Computed values

ordered Mg<sub>0.4</sub>Cd<sub>0.2</sub>Zn<sub>0.4</sub>Se (Imm2) by HSE06 → computed band-gap energy 2.38 eV
Sr<sub>2</sub>TaRuO<sub>6</sub> (Fm-3m), Bi substituting for Ta, 1 in every 4 substituted by PET-OMat-S (machine-learned potential) → substitution energy E<sub>sub</sub> 8.22 eV
Ti<sub>2</sub>Co<sub>3</sub>Ni (R-3m), Hf substituting for Ti, 1 in every 8 substituted by PBEsol+DMFT → largest paramagnetic-state d-shell local moment at long times 0.364 μB, largest equal-time local magnetic moment of any d shell 1.643 μB
SrB4O7 (Pmn21), F substituting for O (site 3 of 4), 1 in 28 by PBEsol (remark: doubtful: the cell isn't fully relaxed) → M<sub>tot</sub> per cell 1 μB, highest spin moment of any atom 0.207 μB
Hf<sub>3</sub>ZrP<sub>3</sub>O (Imma) by r2SCAN (remark: doubtful: the cell and its end members may not have kept one structure) → excess enthalpy over a mechanical mixture of Cmmm Zr<sub>4</sub>P<sub>3</sub>O and Cmmm Hf<sub>4</sub>P<sub>3</sub>O -4.803 meV/atom
Mg<sub>2</sub>C<sub>3</sub> (C2/m), (010) face, film 7.0 angstroms in thickness by HSE06 → computed minimum direct band gap 2.485 eV
Y6CoBr10 (P-1), (001) surface, 8.4 Å film by r2SCAN → magnetization M 0.06 μ_B/atom
ZrPt<sub>6</sub>Al (P4/mmm), neutral antisite Zr on the Pt sublattice (next to 4 Al and 8 Pt), 32-atom cell, chemical potentials of the pure elements by r2SCAN → energy of formation -1.39 eV